Calculated properties

When a neutral tin vacancy (VSn) (site 2 of 2) in a sheet of Hf1 Nb1 S8 Sn2 (36-site supercell) is calculated with r2SCAN, the density of states within about 0.4 eV of the Fermi level is 0.266 states/eV per atom.
We ran LAK on chromium substituting for indium (CrIn) in In1 N1 (space group F4̄3m) (1-in-16 replacement) (remark: doubtful: the moment doesn't fit the electron count, so bands are partly filled on this k-mesh) and found that its net spin moment of the cell is 2.037 μB and its largest spin moment on one atom is 2.073 μB.
We ran r2SCAN on As5 B2 Ga3 (space group Imm2) and found that its lattice constant a is 3.728 Å, its lattice constant b is 18.65 Å and its lattice constant c is 5.392 Å.
When the (010) face of Mg1 Ni2 Zr1 (space group Amm2) (slab thickness = 5.0 Å) is calculated with LDA (remark: doubtful: it includes the strain energy of another functional's geometry), the surface energy is 1.91 J/m2.
We ran r2SCAN+rVV10 on Co3 Fe3 Ni1 (space group I4mm) and found that its density of states within about 0.2 eV of the Fermi level is 0.666 states/eV per atom, its spin polarisation near the Fermi level is -58.78 % and its largest spin moment on one atom is 2.913 μB.
When cadmium substituting for copper (CdCu) in Cu3 N1 (space group Pm3̄m) (1-in-24 replacement) is calculated with HSE06 (remark: doubtful: it includes the strain energy of another functional's geometry), the substitution energy is 1.29 eV.
We ran r2SCAN+D3(BJ) on a two-dimensional crystal of Bi1 Cu1 Zn1 (space group Cmcm) (1-layer-thick film) and found that its mean distance to the nearest neighbour is 2.634 Å and its height between the outermost atoms is 6.479 Å.
When the (100) face of Ag2 As1 S4 Tl1 (space group I222) (slab thickness = 10.0 Å) is calculated with PBEsol (remark: doubtful: the cells may differ in a second way, such as a distortion that only some of them made, so their differences needn't come from the stated change), the electron affinity is 4.40 eV.
We ran HISS on a (001) film of YFe4Sn6 (about 9 Å thick (on the ordered crystal's own axes)) and found that its net magnetic moment is 0.91 μB/atom.
We ran LDA on the (100) surface of LaAu2GaSn (space group P4/nmm) (9.1 Å film) (remark: doubtful: it includes the strain energy of another functional's geometry) and found that its surface energy is 1.18 J/m2.
When the (110) face of Bi1 Ni1 Sn6 (space group C2/m) (slab thickness = 3.4 Å) is calculated with LDA, the density of states within about 0.2 eV of the Fermi level is 0.628 states/eV per atom.
When W substituting for Si in SiC2N4 (space group Pn-3m) (1 in 8) is calculated with PBEsol (remark: doubtful), the largest spin moment on one atom is 0.641 μB.
When platinum substituting for palladium (PtPd) in Pd1 S4 U2 (space group Fdd2) (1-in-4 replacement) is calculated with PBEsol+SOC (remark: doubtful: the moment doesn't fit the electron count, so bands are partly filled on this k-mesh), the net spin moment of the cell is 13.31 μB, the largest spin moment on one atom is 1.624 μB and the largest orbital moment on one atom, in size is 2.089 μB.
When Co2 Ga1 In3 Y4 (space group Cm) is calculated with PET-OMat-S (machine-learned potential), the shear modulus (Hill average) is 23.98 GPa, the Young's modulus (Hill average) is 63.76 GPa, the highest zone-centre vibration of the computed cell is 192.9 cm⁻¹, the Poisson's ratio (Hill average) is 0.329, the longitudinal speed of sound in a polycrystal is 3.829 km/s and the transverse speed of sound in a polycrystal is 1.931 km/s.
We ran LDA on the (100) face of Co2 In1 Nb2 (space group P4/mbm) (slab thickness = 7.0 Å) and found that its work function is 4.33 eV.
When a neutral lead vacancy (VPb) (site 2 of 3) in Pb5 Se6 Sn1 (space group P3̄m1) (36-atom supercell, elemental reference states) is calculated with LDA (remark: doubtful: it includes the strain energy of another functional's geometry), the formation energy is 2.07 eV.